When Mg5 Pd4 Sn1 (P4/mmm, tetragonal) is calculated with r²SCAN, the interband ε2 at 0.5 eV is 89, the interband ε2 at 0.75 eV is 49, the interband ε2 at 1 eV is 48, the interband ε2 at 1.25 eV is 28, the interband ε2 at 1.5 eV is 16 and the interband ε2 at 2 eV is 11.